| Compound | Space group | System | Theory | Remark | Result |
|---|---|---|---|---|---|
| monoclinic Cu$_{2}$SnS$_{3}$ | - | (010) facet, 16.9 Å slab | LDA | - | E$_{vac}$ − E$_{CBM}$ 5.0 eV |
| indium gallium selenide InGaSe$_{2}$ | - | two-dimensional structure | PBEsol+D3(BJ) | - | E$_{vac}$ − E$_{CBM}$ 4.0 eV |
| TaAsO$_{5}$ | No. 129 | neutral Ta interstitial, pure-element reservoirs, 28-atom supercell | MACE-MPA-0 (machine-learned potential) | - | formation energy E$_{f}$ -1.0 eV |
| α-Si$_{3}$N$_{4}$ | - | substitutional S impurity at the N site (site 2 of 4), 1 of 16 replaced | revPBE | doubtful: it includes the strain energy of another functional's geometry | substitution energy 5.9 eV |
| tantalum boride TaB | No. 63 | neutral B interstitial, 28 atoms/cell | PBEsol | - | greatest distance moved by any host atom 0.497 Å |
| calcium magnesium cadmium sulfide CaMgCdS$_{3}$ | No. 189 | - | PET-OMat-S (machine-learned potential) | - | formation energy per atom -1.2 eV per atom |
| Pd4SiGe3 | R3 | - | PBE | - | formation energy per atom -0.4 eV per atom |
| Na2Ti2Sb2O | I4/mmm | - | PBE | doubtful: the average over energy may be far from the value at the Fermi level itself, and can even change the other way | density of states within about 0.4 eV of the Fermi energy 0.474 states/eV per atom |
| Sn2RbAsBr2 | P-6m2, #187 | Cl_Br, 1 in 8 | PBE | - | substitution energy -0.3 eV |
| Zr4C3N | Pm-3m | - | PBE | - | length of lattice vector a 4.682 Å |
| yttrium scandium indium nitride Y$_{5}$Sc$_{3}$In$_{4}$N$_{12}$ | No. 119 | - | MACE-MPA-0+D3(BJ) (machine-learned potential) | - | incompressibility 177 GPa |
| Mg-Cu-Sn compound MgCu$_{2}$Sn | No. 194 | - | PBEsol | - | density of states within about 0.4 eV of the Fermi energy 0.262 states/eV per atom |
| cobalt niobium oxide CoNbO$_{4}$ | No. 12 | - | PBEsol | doubtful | theoretical minimum direct energy gap 0.372 eV |
| scandium indium nitride Sc$_{5}$InN$_{6}$ | No. 164 | substitutional Si impurity at the N site (site 3 of 3), 1 of 18 replaced | PBE | doubtful: it includes the strain energy of another functional's geometry | substitution energy 6.7 eV |
| CsGeBr2Cl | Cm | (010) surface, 4.0 Å film | BLYP | - | E$_{vac}$ − E$_{CBM}$ 2.3 eV |
| Nb$_{2}$AsP | No. 44 | (010) facet, 11.9 Å slab | PBEsol | - | work function Φ 4.6 eV |